DFT results

compound; case; method; remark; result
amorphous Si3N4; N vacancy, mean over sites; HSE06; "this method failed its lab check in oxides; a learned potential made the glass; only 3 of 12 sites gave a value"; effective electron–electron correlation energy U (charge state +1) 1.99 eV
a-SiNO (atomic ratio Si:N:O = 40:40:20); O vacancy (V(O)), averaged over sites; HSE06; "this method failed its lab check in oxides; a learned potential made the glass; only 5 of 12 sites gave a value"; effective electron–electron correlation energy U (charge state 0) 2.73 eV
a-SiO (atomic ratio Si:O = 33.3:66.7); Ni substitutional on Si (Ni(Si)), averaged over sites; HSE06; "this method failed its lab check; a learned potential made the glass; HSE06 spreads holes too much in silica; only 1 of 6 sites gave a value"; effective electron–electron correlation energy U (charge state 0) 1.55 eV